Computed values

1. tetragonal Cd1 Cs1 H5 K2 (I4/mcm, no. 140): r²SCAN electron density-of-states effective mass 1.6 m₀, NC (300 K) 5e+19 cm^-3, energy of the next conduction band above the lowest one 0.04 eV, effective hole mass 1.4 m₀, density of states effective mass of holes 1.7 m₀, effective density of states for holes at T = 300 K 5.6e+19 cm^-3
2. monoclinic Ag3 O4 Ta1 (C2/c, no. 15): r²SCAN electron density-of-states effective mass 1.7 m₀, NC (300 K) 5.3e+19 cm^-3, energy of the next conduction band above the lowest one 0.96 eV, effective hole mass 1.8 m₀, density of states effective mass of holes 3.6 m₀, effective density of states for holes at T = 300 K 1.7e+20 cm^-3
3. WP4O12 (C2/m): r2SCAN+U electron density-of-states effective mass 14 m₀, NC (300 K) 1.4e+21 cm^-3, energy separation to the next conduction band of the same spin 0.00 eV, density of states effective mass of holes 23 m₀, effective density of states for holes at T = 300 K 2.8e+21 cm^-3, separation of the two highest valence bands in the VBM spin channel 0.00 eV
4. triclinic C₁₄H₁₃N₃O₄S₂ (P1̄, no. 2): r2SCAN+rVV10 electron density-of-states effective mass 3.6 m₀, NC (300 K) 1.7e+20 cm^-3, energy of the next conduction band above the lowest one 0.01 eV, effective hole mass 3.6 m₀, density of states effective mass of holes 5.2 m₀, effective density of states for holes at T = 300 K 2.9e+20 cm^-3
5. cubic H8 Na6 V1 (Fm3̄m, no. 225): r²SCAN electron density-of-states effective mass 0.96 m₀, NC (300 K) 2.4e+19 cm^-3, energy separation to the next conduction band of the same spin 0.17 eV, effective hole mass 15 m₀, density of states effective mass of holes 24 m₀, effective density of states for holes at T = 300 K 2.9e+21 cm^-3
6. Cs2CaCuBr5 (Cmc21): r2SCAN+rVV10 electron density-of-states effective mass 0.38 m₀, NC (300 K) 6e+18 cm^-3, energy of the next conduction band above the lowest one 0.37 eV, effective hole mass 3.3 m₀, density of states effective mass of holes 5.6 m₀, effective density of states for holes at T = 300 K 3.4e+20 cm^-3
7. monoclinic Ag2 Cs1 Rb3 Sb2 (Pm, no. 6): r2SCAN+rVV10 electron density-of-states effective mass 0.43 m₀, NC (300 K) 7e+18 cm^-3, energy of the next conduction band above the lowest one 0.31 eV, effective hole mass 3.7 m₀, density of states effective mass of holes 7.1 m₀, effective density of states for holes at T = 300 K 4.7e+20 cm^-3
8. tetragonal Ag1 In5 Te8 (P4̄2m, no. 111): r2SCAN+rVV10 electron density-of-states effective mass 0.12 m₀, NC (300 K) 1e+18 cm^-3, energy of the next conduction band above the lowest one 0.24 eV, effective hole mass 0.90 m₀, density of states effective mass of holes 5.5 m₀, effective density of states for holes at T = 300 K 3.2e+20 cm^-3
9. monoclinic Co1 La1 Na1 O6 W1 (P2₁, no. 4): r2SCAN+U electron density-of-states effective mass 6.6 m₀, NC (300 K) 4.3e+20 cm^-3, energy separation to the next conduction band of the same spin 0.04 eV, effective hole mass 6.7 m₀, density of states effective mass of holes 5.8 m₀, effective density of states for holes at T = 300 K 3.5e+20 cm^-3
10. triclinic F2 O3 V2 (P1̄, no. 2): r2SCAN+U electron density-of-states effective mass 4.0 m₀, NC (300 K) 2e+20 cm^-3, energy separation to the next conduction band of the same spin 0.31 eV, energy of the opposite-spin conduction band minimum above the CBM 0.87 eV, effective hole mass 5.4 m₀, density of states effective mass of holes 5.4 m₀
11. tetragonal Ga2 Ra1 Te4 (I422, no. 97): r2SCAN+rVV10 electron density-of-states effective mass 0.26 m₀, NC (300 K) 3.3e+18 cm^-3, energy of the next conduction band above the lowest one 2.18 eV, effective hole mass 0.83 m₀, density of states effective mass of holes 2.0 m₀, effective density of states for holes at T = 300 K 7e+19 cm^-3
12. tetragonal Br6 H8 P2 V1 (I4/m, no. 87): r2SCAN+rVV10 electron density-of-states effective mass 3.3 m₀, NC (300 K) 1.5e+20 cm^-3, energy separation to the next conduction band of the same spin 0.00 eV, energy of the opposite-spin conduction band minimum above the CBM 0.80 eV, effective hole mass 6.6 m₀, density of states effective mass of holes 3.7 m₀
13. NaPbInCl6 (P-31c): r2SCAN+rVV10 electron density-of-states effective mass 1.8 m₀, NC (300 K) 6e+19 cm^-3, energy of the next conduction band above the lowest one 0.38 eV, effective hole mass 1.5 m₀, density of states effective mass of holes 2.2 m₀, effective density of states for holes at T = 300 K 8.3e+19 cm^-3
14. monoclinic Cs3 Pr2 Tb1 Te6 (C2/m, no. 12): r2SCAN+rVV10 electron density-of-states effective mass 1.2 m₀, NC (300 K) 3.4e+19 cm^-3, energy of the next conduction band above the lowest one 0.26 eV, effective hole mass 0.56 m₀, density of states effective mass of holes 1.1 m₀, effective density of states for holes at T = 300 K 2.9e+19 cm^-3
15. monoclinic As1 Br5 Na2 (C2, no. 5): r2SCAN+rVV10 electron density-of-states effective mass 4.0 m₀, NC (300 K) 2e+20 cm^-3, energy of the next conduction band above the lowest one 1.35 eV, effective hole mass 2.4 m₀, density of states effective mass of holes 3.6 m₀, effective density of states for holes at T = 300 K 1.7e+20 cm^-3
16. trigonal Cd1 O6 Te1 Th1 (P3̄1c, no. 163): r²SCAN electron density-of-states effective mass 0.56 m₀, NC (300 K) 1e+19 cm^-3, energy of the next conduction band above the lowest one 0.53 eV, effective hole mass 3.0 m₀, density of states effective mass of holes 8.3 m₀, effective density of states for holes at T = 300 K 6e+20 cm^-3
17. C16H14N2O10 (P-1): r2SCAN+rVV10 electron density-of-states effective mass 8.0 m₀, NC (300 K) 5.7e+20 cm^-3, energy of the next conduction band above the lowest one 0.91 eV, effective hole mass 44 m₀, density of states effective mass of holes 18 m₀, effective density of states for holes at T = 300 K 2e+21 cm^-3
18. monoclinic Hf1 Li4 S4 (C2/m, no. 12): r²SCAN electron density-of-states effective mass 2.2 m₀, NC (300 K) 8.3e+19 cm^-3, energy of the next conduction band above the lowest one 1.57 eV, effective hole mass 0.68 m₀, density of states effective mass of holes 1.1 m₀, effective density of states for holes at T = 300 K 2.9e+19 cm^-3
19. triclinic S1 Se2 (P1, no. 1): r2SCAN+rVV10 electron density-of-states effective mass 0.89 m₀, NC (300 K) 2.1e+19 cm^-3, energy of the next conduction band above the lowest one 0.23 eV, effective hole mass 1.5 m₀, density of states effective mass of holes 3.4 m₀, effective density of states for holes at T = 300 K 1.6e+20 cm^-3
20. triclinic Ag2 Cl8 Cr1 Cs1 (P1̄, no. 2): r2SCAN+U+rVV10 electron density-of-states effective mass 12 m₀, NC (300 K) 1.1e+21 cm^-3, energy separation to the next conduction band of the same spin 0.11 eV, effective hole mass 4.9 m₀, density of states effective mass of holes 7.9 m₀, effective density of states for holes at T = 300 K 5.6e+20 cm^-3
21. orthorhombic Ag2 S1 (Ama2, no. 40): r²SCAN electron density-of-states effective mass 0.89 m₀, NC (300 K) 2.1e+19 cm^-3, energy of the next conduction band above the lowest one 0.60 eV, effective hole mass 0.65 m₀, density of states effective mass of holes 1.5 m₀, effective density of states for holes at T = 300 K 4.8e+19 cm^-3 [lab value: Ag2 S1 (β): hole mass 0.23 m_e]
22. TlGeIrO6 (P-31c): r²SCAN electron density-of-states effective mass 4.0 m₀, NC (300 K) 2e+20 cm^-3, energy separation to the next conduction band of the same spin 0.23 eV, effective hole mass 0.97 m₀, density of states effective mass of holes 3.9 m₀, effective density of states for holes at T = 300 K 2e+20 cm^-3
23. Ca10V3O12(PO4)3F2 (P-6): r²SCAN electron density-of-states effective mass 26 m₀, NC (300 K) 3.3e+21 cm^-3, energy of the next conduction band above the lowest one 0.00 eV, density of states effective mass of holes 19 m₀, effective density of states for holes at T = 300 K 2.1e+21 cm^-3, energy separation ΔE to the next valence band 0.06 eV
24. rhombohedral Cs1 S2 Tb1 (R3̄m, no. 166): r2SCAN+rVV10 electron density-of-states effective mass 1.2 m₀, NC (300 K) 3.1e+19 cm^-3, energy of the next conduction band above the lowest one 2.10 eV, effective hole mass 0.93 m₀, density of states effective mass of holes 1.9 m₀, effective density of states for holes at T = 300 K 6.5e+19 cm^-3